Computed values

Compound	Method	Conduction-band edge of Al0.625Ga0.375As0.25Sb0.75 above that of In0.25Ga0.75As0.6875Sb0.3125 [eV]	Valence-band edge of In0.25Ga0.75As0.6875Sb0.3125 above that of Al0.625Ga0.375As0.25Sb0.75 [eV]	Calculated bandgap of In0.25Ga0.75As0.6875Sb0.3125 [eV]	Calculated bandgap of Al0.625Ga0.375As0.25Sb0.75 [eV]
In0.25Ga0.75As0.6875Sb0.3125/Al0.625Ga0.375As0.25Sb0.75 on InP(001)	HSE06+SOC	0.709	-0.0566	0.550	1.20